Simulation summary

hybrid DFT (HSE06) run on tetragonal WGe2 (tungsten germanide) in I4/mmm, Sb_W defect, on 1 of 9 sublattice sites finished: near-Fermi-level density of states (DOS, window half-width ≈ 0.4 eV) = 0.233 states/eV per atom
hybrid DFT (HSE06) run on monoclinic intermetallic Pd4CuIn in C2/m finished: near-Fermi-level density of states (DOS, window half-width ≈ 0.4 eV) = 0.280 states/eV per atom
GFN1-xTB (tight binding) run on Ti3Se5 in P-1 finished: near-Fermi-level density of states (DOS, window half-width ≈ 0.4 eV) = 2.499 states/eV per atom
DFT (r2SCAN) run on Ta3W in R-3m finished: near-Fermi-level density of states (DOS, window half-width ≈ 0.4 eV) = 1.005 states/eV per atom
r2SCAN+SOC run on trigonal intermetallic Cu2Al3 in P-3m1, Ge_Al defect (6-fold site), on 1 of 18 sublattice sites finished: near-Fermi-level density of states (DOS, window half-width ≈ 0.4 eV) = 0.246 states/eV per atom
DFT (LDA) run on monoclinic intermetallic Hf3ZnGa3 in C2/m finished: near-Fermi-level density of states (DOS, window half-width ≈ 0.4 eV) = 0.509 states/eV per atom
HISS run on Sr2Cu3Ga4Ge in P-4m2, Al substituting for Ge, 1 in 4 finished: near-Fermi-level density of states (DOS, window half-width ≈ 0.4 eV) = 0.314 states/eV per atom
DFT (r2SCAN) run on cubic Pd3Sb2S2 in I2_13, Sb_S (q = 0) defect, 28-atom host supercell finished: near-Fermi-level density of states (DOS, window half-width ≈ 0.4 eV) = 0.332 states/eV per atom
hybrid DFT (HSE06) run on orthorhombic intermetallic SrPd12 in Immm, Ag_Pd defect (site 2 of 3), on 1 of 24 sublattice sites finished: near-Fermi-level density of states (DOS, window half-width ≈ 0.4 eV) = 0.821 states/eV per atom
DFT (r2SCAN) run on orthorhombic intermetallic Nb2FeZn in Cmmm finished: near-Fermi-level density of states (DOS, window half-width ≈ 0.4 eV) = 0.847 states/eV per atom
mBEEF run on hexagonal Pt2Si3 (platinum silicide) in P6_3/mmc, Bi_Si defect (6-fold site), 16.7% Bi doping finished: near-Fermi-level density of states (DOS, window half-width ≈ 0.4 eV) = 0.363 states/eV per atom
TM run on monoclinic intermetallic HfTiZr8In2 in C2/m finished: near-Fermi-level density of states (DOS, window half-width ≈ 0.4 eV) = 1.222 states/eV per atom
vdW-DF-C09 run on tetragonal intermetallic Sc9HfAl2 in P4/mmm, V_Sc (q = 0) defect (site 4 of 4), 24-atom host supercell finished: near-Fermi-level density of states (DOS, window half-width ≈ 0.4 eV) = 1.317 states/eV per atom
LAK run on rhombohedral intermetallic Mg2YCu9 in R-3m, Au_Cu defect (site 1 of 3), 11.1% Au doping finished: near-Fermi-level density of states (DOS, window half-width ≈ 0.4 eV) = 0.421 states/eV per atom
DFT (r2SCAN) run on trigonal VMo3S6Se2 in P3m1, S_Se (q = 0) defect (site 1 of 2), 36-atom host supercell finished: near-Fermi-level density of states (DOS, window half-width ≈ 0.4 eV) = 0.124 states/eV per atom, spin polarisation in the vicinity of the Fermi level = -40.72 %, net magnetic moment of the simulation cell (spin only) = 2.832 μB, largest on-site spin moment = 0.947 μB
TM run on orthorhombic intermetallic Ag7Al in Pmmm, Pb_Ag defect (site 3 of 4), on 1 of 28 sublattice sites finished: near-Fermi-level density of states (DOS, window half-width ≈ 0.4 eV) = 0.287 states/eV per atom
DFT (LDA) run on monoclinic intermetallic TiMo7 in P2/m, V_Mo (q = 0) defect (site 2 of 4), 32-atom host supercell finished: near-Fermi-level density of states (DOS, window half-width ≈ 0.4 eV) = 0.728 states/eV per atom
DFT (PBEsol) run on tetragonal Mo2FeB2 (molybdenum iron boride) in P4/mbm, Zn_Fe defect, on 1 of 6 sublattice sites finished: near-Fermi-level density of states (DOS, window half-width ≈ 0.4 eV) = 0.557 states/eV per atom, spin polarisation in the vicinity of the Fermi level = -21.60 %, net magnetic moment of the simulation cell (spin only) = 8.644 μB, largest on-site spin moment = 1.672 μB
DFT (PBEsol) run on tetragonal intermetallic MgTa4Rh5 in P4/mmm finished: near-Fermi-level density of states (DOS, window half-width ≈ 0.4 eV) = 0.765 states/eV per atom
hybrid DFT (HSE06) run on orthorhombic intermetallic Sr7Pd2Ag2 in Imm2, V_Ag (q = 0) defect (7-fold site), 33-atom host supercell finished: near-Fermi-level density of states (DOS, window half-width ≈ 0.4 eV) = 0.527 states/eV per atom
hybrid DFT (HSE06) run on orthorhombic Y3WO7 (yttrium tungsten oxide) in C222_1, S_O defect (site 2 of 5), on 1 of 28 sublattice sites finished: near-Fermi-level density of states (DOS, window half-width ≈ 0.4 eV) = 0.001 states/eV per atom
GFN1-xTB (tight binding) run on Ti3NiS6 in R-3, Pt substituting for Ti (site 2 of 2), 8.33% Pt finished: near-Fermi-level density of states (DOS, window half-width ≈ 0.4 eV) = 1.885 states/eV per atom
DFT (r2SCAN) run on Ti4Rh5Cu in P4/mmm, neutral Cu vacancy, 40-atom cell finished: near-Fermi-level density of states (DOS, window half-width ≈ 0.4 eV) = 0.819 states/eV per atom
DFT (r2SCAN) run on TiNi2Cu in P4/mmm, Pt substituting for Ni, 25% Pt finished: near-Fermi-level density of states (DOS, window half-width ≈ 0.4 eV) = 0.444 states/eV per atom